DFT results

ThAl2CaO6 [Pmma] was studied in HSE06, where its calculated smallest direct gap equals 6.12 eV, its crystallographic density Dx equals 6.71 g/cc and its signed distance to the hull of all other phases (positive above) equals 42 meV per atom. Within r²SCAN, NaCl-type PaAs is found to have a crystallographic density Dx of 10.52 g/cc, a signed distance to the hull of all other phases (positive above) of -170 meV per atom, an atomization energy per atom of 5.83 eV/atom and an electronic DOS g(EF) of 0.82 per eV per atom. Within r²SCANh, AlSbTe [I-4m2] is found to have a net magnetization of 0.00 μ_B/atom. Zr8H9 [R32] was studied in r²SCAN (remark: the magnetic order is undecided), where its largest local moment equals 0.13 μB, its volume magnetization μ0M equals 0.07 T and its magnitude of the spin polarization at the Fermi level equals 10 %.